Simulation summary

tetragonal PdCs2I2Br4 (I4/mmm), compare: structure; PBEsol against the same structure; PBEsol energy relative to the lower-energy structure in its trial report 15 meV atom⁻¹
tetragonal LuLiO2 (I41/amd), compare: structure; PBEsol against the same structure; PBEsol energy relative to the lower-energy structure in its trial report 0.0 meV atom⁻¹
1T-manganese(IV) oxide, compare: structure; PBEsol against the same structure; PBEsol energy relative to the lower-energy structure in its trial report 78 meV atom⁻¹